First-principles data

With r²SCAN+rVV10, we obtain for a C atom (in C6H10; bonded to 2 C, and to Si of the surface; one of 2 alike) of reacted 3-hexyne (inserted into a surface Si-Si bond) on Si(100)-(2×1):H with H–Si–Si–H dimers (adsorption density 0.85 nm⁻²) (remark: other products may be lower) a d_min(C–C) of 1.35 Å, a largest bonded C–C distance of 1.52 Å, a C–Si bond length to the surface of 1.89 Å and a height along the surface normal, measured from the adsorbate-free slab's topmost heavy atom of 1.6 Å.